Calculated properties

## GaIn2AlTe4 [I222]
DFT-PBEsol results
remark: doubtful: the cell and its end members may not have kept one structure
energy of mixing from In3GaTe4 and Al3GaTe4 in the I-42m structure: 56.61 meV/atom